crystal, symmetry, case, method, surface energy [J/m²]
Hf3SnO8, P2, (10-1) surface, r2SCAN, 2.2
Lu4Pd3, "I4/mmm, tetragonal", (001) surface plane, r2SCAN+rVV10, 1.2